DFT results

Compound  Symmetry  System  Method  Result
intermetallic ZrRh₂Ir  P4/mmm  -  r²SCAN  field gradient Vzz (Zr) 1.61 ×10²¹ V/m²; field gradient's asymmetry (Zr) 0.00; quadrupole coupling size (Zr) 6.86 MHz; highest NQR line (Zr) 2.06 MHz; field gradient Vzz (Rh) -3.87 ×10²¹ V/m²; field gradient's asymmetry (Rh) 0.27
Li2SrCaBr6  R3  -  r2SCAN+rVV10  energy above hull 34 meV/atom; cohesive energy 3.71 eV/atom; density 3.64 g/cm³
intermetallic ScTaAl₂  Pmmm  -  r²SCAN  Curie Weiss temperature 197 K
intermetallic NbNi₁₅Al₄  P4/mmm  -  r²SCAN  resistivity times mean free path along worst axis 55.9 ×10⁻¹⁶ Ω m²; spin polarisation of current 19 %
intermetallic CoPd₃Pt₄  I4/mmm  -  r²SCAN  interband ε2 (3 eV) 13; interband ε2 (5 eV) 4.5
SnO  I4/m  119Sn Mössbauer spectrum  r2SCAN+rVV10  isomer shift against CaSnO3 or SnO2 (Sn) 2.75 mm/s; quadrupole splitting (Sn) 1.63 mm/s; field gradient Vzz (Sn) -19.4 ×10²¹ V/m²; field gradient's asymmetry (Sn) 0.29
iron vanadium oxide (FeV₂O₆)  C2/m  -  HSE06  sizes of the largest moments within atomic spheres (Fe) 3.38 μB
intermetallic Sc₅Co₄Ga  P4/mmm  -  r²SCAN  log moment slope with log volume 1.85; hydrostatic bulk modulus 95.3 GPa